formula	space group	case	method	remark	result
strontium hydroxide (Sr(OH)<sub>2</sub>)	Pnma, orthorhombic	strontium vacancy, in the growth that favours it most	r2SCAN with HSE06 band edges	further charges may be stable	formation energy with Fermi level at valence band top (charge -2) 7.67 eV
(001) Cd<sub>2</sub>Ge<sub>2</sub>AsP<sub>3</sub> surface	C2, monoclinic	outermost layer half a plane of As, subsurface Cd	DFT-r2SCAN	-	mean surface energy 0.72 J/m²; empty surface states below conduction bottom 0.50 eV; mean tensile surface stress averaged over directions 2.3 N/m
IGZO (InGaZnO<sub>4</sub>)	P2/m, monoclinic	complex of a zinc vacancy and a zinc vacancy, an ordered alloy	DFT-HSE06	v_Zn–v_Zn can rearrange into a lower defect	metastable transition level above valence band (-1/-2) 2.16 eV; metastable transition level below conduction band (-1/-2) 0.82 eV; metastable transition level above valence band (-2/-3) 1.89 eV; metastable transition level below conduction band (-2/-3) 1.09 eV
calcium platinum phosphide (CaPt<sub>3</sub>P)	P4/nmm, tetragonal	(100) face, outermost layer half a plane of CaPtP, subsurface 2 Pt	DFT-r2SCAN	-	tensile surface stress averaged over directions 1.9 N/m
Hf3SiO8	I-42m	(101) surface, ending in O over Hf and O, from the bulk band edges	DFT-HSE06	-	electron affinity 1.33 eV
gallium(III) sulfide (Ga<sub>2</sub>S<sub>3</sub>)	Imm2, orthorhombic	(110) face, outermost layer S, subsurface Ga, from the bulk band edges	DFT-r2SCAN	-	electron affinity 4.36 eV
U-Pd-Ga compound UPdGa	P-62m, hexagonal	(10-10) face, outermost layer half a plane of UPdGa, subsurface Ga	DFT-r2SCAN	-	tensile surface stress averaged over directions 0.9 N/m
LaY4In5	P4/mmm	(100) surface, ending in 3 In (out of 5 In) over LaY4	DFT-r2SCAN	-	work function 3.73 eV
(0001) glaserite-type K<sub>3</sub>YV<sub>2</sub>O<sub>8</sub> surface	-	outermost layer half a plane of K, subsurface O	DFT-r2SCAN	-	tensile surface stress averaged over directions 0.1 N/m
(0001) Ti<sub>8</sub>Al<sub>4</sub>CO<sub>3</sub> surface	P-3m1, trigonal	outermost layer half a plane of O, subsurface Ti, Al, Ti, O, Ti, Al and Ti	DFT-r2SCAN	-	work function 4.63 eV
Co-Pd compound Co<sub>8</sub>Pd	I4/mmm, tetragonal	(301) face, outermost layer Co<sub>8</sub>Pd, subsurface Co<sub>8</sub>Pd	DFT-r2SCAN	-	tensile surface stress averaged over directions 2.5 N/m
zinc beryllium selenide (Zn<sub>3</sub>BeSe<sub>4</sub>)	I-42m, tetragonal	beryllium vacancy, in the growth that favours it most	r2SCAN with HSE06 band edges	-	formation energy with Fermi level at valence band top (charge +4) 2.77 eV; formation energy with Fermi level at valence band top (charge +3) 2.09 eV; formation energy with Fermi level at valence band top (charge 0) 2.15 eV; formation energy with Fermi level at valence band top (charge -1) 2.57 eV; formation energy with Fermi level at valence band top (charge -2) 3.58 eV